DFT results

defect chalcopyrite CdGa2Se4 [I-4], holes; r2SCAN+SOC; (PF/τ)_max (300 K): 11 ×10¹⁰ W/(m K² s); (PF/τ)_max (600 K): 31 ×10¹⁰ W/(m K² s); (PF/τ)_max (900 K): 47 ×10¹⁰ W/(m K² s)
SrGa4O7 [C2/c], at 300 K; r2SCAN; third- to second-order force ratio F_3/F_2 in percent at classical thermal displacements: 17; four-phonon percentage of the total scattering rate of heat-carrying phonons: 12; percentage contribution of tunneling to thermal conductivity: 9
CrB-type ThRh; PBEsol+SOC; phonon energy at which the cumulative resistivity at 77 K reaches 50% of its total: 8.8 meV
Ag₂HgGeSeS₃ [Cm]; r2SCAN; largest longitudinal component of the piezoelectric stress tensor in any direction: 0.40 C m⁻²; largest longitudinal piezoelectric modulus d: 10.6 pC/N; maximum shear piezoelectric charge constant: 20.5 pC/N; largest longitudinal piezoelectric voltage constant: 78.4 mV m/N; highest thickness coupling coefficient k_t²: 1.6 %; square of the largest thickness-shear coupling factor k: 5.2 %
ordered Hg₀.₅Cd₀.₅S [R3m]; r2SCAN and r2SCAN+rVV10; highest polar LO phonon frequency: 297 cm^-1
Al₈C₃N₄ [R-3m]; r2SCAN; thermal pressure coefficient along the a axis at 300 K: 2.0 MPa/K; ∂P_b/∂T at constant strain at 300 K: 2.0 MPa/K; c-axis thermal pressure coefficient at 300 K: 2.9 MPa/K
ZnInGaSe2S2 [C2]; r2SCAN; optical permittivity ε_opt: 6.03; phonon contribution to the static permittivity: 3.37; index of refraction (n): 2.46; optical anisotropy Δn: 0.035; below-gap reflectance: 0.177; α_el: 25.5 Å³ per formula unit
AlSiCN [P3m1], at 300 K; r2SCAN; median phonon MFP for thermal transport: 460 nm; median group speed of heat-conducting phonon modes: 6.6 km s⁻¹; median phonon lifetime (heat-carrying modes): 61 ps